According to MS-PBEl, the (10-11) facet of Hf3N2 (R-3c) (4.6 Å film) (remark: doubtful: it includes the strain energy of another functional's geometry) has a surface energy per unit area of 2.16 J/m².
According to DFT (LDA), the (0001) surface of Ni3S2 (R32) (7.0 Å film) (remark: doubtful: it includes the strain energy of another functional's geometry) has a surface energy per unit area of 1.75 J/m².
According to SCAN, the (11-20) facet of Ba2HN (P-3m1) (7.7 Å film) (remark: doubtful: it includes the strain energy of another functional's geometry) has a surface energy per unit area of 0.47 J/m².
According to r2SCAN+rVV10, the (100) facet of eta-O3U (10.4 Å film) has a surface energy per unit area of 0.98 J/m².
At the TM level, the (110) facet of AgPt4 (C2/m) (7.8 Å film) (remark: doubtful: it includes the strain energy of another functional's geometry) shows a surface energy per unit area of 2.33 J/m².
According to PET-OMAD-S (machine-learned potential), the (11-20) facet of In2P2Sr (R-3m) (4.1 Å film) has a surface energy per unit area of 0.67 J/m².
At the DFT (r2SCAN) level, the (11-20) facet of HfP2Y (R-3m) (5.7 Å film) shows a surface energy per unit area of 1.67 J/m².
At the DFT (r2SCAN) level, the (11-20) surface of InAlTe2 (R3m) (4.1 Å film) shows a surface energy per unit area of 0.05 J/m².
According to DFT-PBEsol, the (100) surface of Zr3CP (Cmcm) (5.2 Å film) has a surface energy per unit area of 2.65 J/m².
According to MACE-MPA-0 (machine-learned potential), the (110) facet of CoCuNi (P4mm) (3.5 Å film) has a surface energy per unit area of 1.92 J/m².
At the hybrid DFT (HSE06) level, the (110) facet of PtTa5 (C2/m) (6.3 Å film) (remark: doubtful: it includes the strain energy of another functional's geometry) shows a surface energy per unit area of 2.98 J/m².
At the DFT-PBEsol level, the (010) facet of CGe3Si3Sn (Amm2) (8.2 Å film) shows a surface energy per unit area of 0.51 J/m².